{"compound": "ionizing collision of an electron with a free CrS3 molecule producing CrS2 + S⁺ + 2e", "method": "ωB97M-V//ωB97X-D3(BJ)", "remark": "not checked against measurements; unsure, as CCSD(T) disagrees; spin-contaminated", "thermodynamic threshold energy at 0 K [eV]": 13.22}
{"compound": "4H-carborundum", "system": "O–F defect pair (O_C–F_i), in its lowest form at each charge", "method": "HSE06", "remark": "not checked against measurements", "lowest eigenvalue of the elastic dipole tensor in charge state 0 (positive for lattice expansion) [eV]": 7.4, "median of the three elastic dipole tensor eigenvalues for the defect with charge 0 (positive when the crystal tends to expand) [eV]": 15.5, "highest principal component of the elastic dipole tensor, P_max (charge state 0, positive for expansion of the host) [eV]": 23.6}
{"compound": "Mo(110), with half a layer of O in threefold hollows (2×1), after adsorbing 10.7 Cl per nm²", "system": "reaction HCl(g) → Cl(surface) + 1/2 H2(g), 1.12 nm² cell", "method": "r2SCAN+rVV10", "remark": "this method missed its lab check; a rebuilt layer, which a real surface needn't reach", "ΔEr averaged over coverage from 0 to this value [eV]": -0.79}
{"compound": "bare Ru(0001)", "system": "ordered monolayer of the sulfonic acid C8H18O3S (R-SO3H → RSO3* + ½ H2, R = octyl), 3.17 molecules per nm², 1 per cell", "method": "BEEF-vdW on rev-vdW-DF2 geometries", "remark": "not checked against measurements", "average reaction energy per adsorbate (uncoated surface and gas as reference, negative = favourable) [eV]": -1.83, "Φ_bare [eV]": 5.23}
{"compound": "monoclinic hafnium dioxide", "space_group": "P21/c", "system": "Pd replacing Hf (Pd_Hf), net spin 0 μB at charge -2 and 1 μB at charge -3", "method": "r2SCAN", "remark": "such barriers missed their lab check, and real ones can be far lower", "classical electron-capture energy barrier from the crossing of the configuration-coordinate curves, initial charge -2 [eV]": 0.01, "Marcus barrier for electron capture in charge state -2 [eV]": 0.01}
{"compound": "neutral complex [Sb(C2O4)(OH)(H2O)] in water", "system": "distorted seesaw, singlet, ligand bound by 2 carboxyl O; ligand, in any protonation state: oxalate", "method": "B3LYP-D4/C-PCM with no outer waters", "length of the O–H bond to the most positive H atom [Å]": 0.973, "ZPE [kJ mol⁻¹]": 166.6, "ligancy of Sb": 4}
{"compound": "polar orthorhombic (Pca21) Hf0.5Zr0.5O2 with Ge on 6.25% of the cation sites", "system": "clamped to the polar phase's (001) plane at 0% biaxial strain, in its own lowest orientation, one quasi-random Hf15Zr15Ge2O64 cell", "method": "PBEsol", "remark": "not checked against measurements", "shortest axis of the pseudocubic unit cell [Å]": 5.014, "intermediate pseudo-cubic cell parameter [Å]": 5.045, "max(apc, bpc, cpc) [Å]": 5.267}
{"compound": "gaseous bis(cyclopentadienyl)dimethyltitanium (TiCp2Me2)", "system": "C atom (bonded to 3 H and Ti; one of 2 alike), isolated molecule", "method": "HSE06 ΔSCF on r2SCAN+rVV10 geometries", "vacuum-referenced C 1s core-level binding energy calibrated against one experimental peak [eV]": 288.35, "C 1s BE shift from C with 4 bonded H neighbors in CH4 vapor [eV]": -2.49}